First-principles data

anisotropic Eliashberg theory in r2SCAN gives BaLaPt2 (space group P21/m) an anisotropic Eliashberg Tc (r2SCAN) of 0.0 K.
DFT (PBE) predicts that Rh2AlSi (space group Fm-3m, No. 225) has a D_calc of 8.14 g/cm^3, a signed distance to the hull of all other phases (positive above) of 155 meV atom⁻¹, an atomisation energy per atom of 5.65 eV per atom and a DOS at the Fermi level of 1.13 per eV per atom.